tetragonal Ti2CO2 (I-4m2), P = 8 GPa / BLYP / cell volume per atom 12 Å^3/atom